Computed values

- La5ScRh2Zn4 (space group I4mm): r2SCAN (remark: doubtful: the cell and its end members may not have kept one structure) mixing energy relative to Sc3RhZn2 and La3RhZn2 in the P4/mmm structure 38.08 meV per atom